Simulation summary

Task: estimate the r2SCAN+rVV10 with HSE06 band edges result for the Ta$_{\mathrm{Al}}$ defect in cubic ordered AlSb$_{0.75}$As$_{0.25}$ (P$\bar{4}$3m) (ordered alloy) (remark: a charge may not be stable).
Answer: highest stable charge 2 e

Q: What does r2SCAN with HSE06 band edges give for the Sn$_{\mathrm{P}}$ defect in cubic ordered Ga$_{0.25}$Al$_{0.75}$P (P$\bar{4}$3m) (ordered alloy) (remark: a charge may not be stable; this method missed its lab check)?
A: The highest stable charge is 2 e.

Task: estimate the DD-RSH-CAM result for the P$_{\mathrm{N}}$ defect in orthorhombic tantalum(V) nitride (Cmcm) (occupying 8f with 4 Ta neighbours at an average 2.12 Å) (remark: a further charge may be stable).
Answer: highest stable charge 6 e and lowest stable charge 0.00 e

Q: What does DD-RSH-CAM give for the Pb$_{\mathrm{B}}$ defect in zinc-blende boron nitride (remark: a further charge may be stable; this method missed its lab check)?
A: The highest stable charge is 1 e and the lowest stable charge is 0.00 e.

Task: estimate the HSE06 hybrid DFT result for the Sn$_{\mathrm{Sb}}$ defect in cubic ordered AlSb$_{0.125}$As$_{0.875}$ (F$\bar{4}$3m) (ordered alloy) (remark: a lower state may be missing; a charge may not be stable; a further charge may be stable; not checked against measurements).
Answer: highest stable charge 1 e

Task: estimate the HSE06 hybrid DFT result for Sb on Mg's site in MgZn7Se8 (F-43m) (an ordered alloy) (remark: a charge may not be stable).
Answer: highest stable charge 3 e

Q: What does HSE06 hybrid DFT give for Cd on Hf's site in HfO2 (P42/nmc) (remark: a further charge may be stable)?
A: The highest stable charge is 0.00 e and the lowest stable charge is -2 e.

Q: What does DD-RSH-CAM give for the Mn$_{\mathrm{i}}$ defect in cristobalite-like germanium diselenide (I$\bar{4}$2d) (remark: a lower state may be missing; a further charge may be stable; this method missed its lab check)?
A: The highest stable charge is 2 e and the lowest stable charge is -2 e.